First-principles data

We ran r2SCAN+rVV10 on a surface Si atom (bonded to Cl and 2 Si, and to O of the adsorbate; 1.9 Å below the adsorbate-free surface's top heavy atom; one of 2 alike) beside reacted H2O2 (split into H2O (with no bond to the surface) and O (on Si)) on Si(100)-(2×1), with one Cl on each dimer atom (coverage 0.85 per nm²) (remark: other products may be lower) and found that its bond distance R(Si–Cl) is 2.03 Å, its minimum Si–Si bond length is 2.34 Å, its max. Si-Si bond distance is 2.35 Å and its substrate–adsorbate bond distance d(Si–O) is 1.63 Å.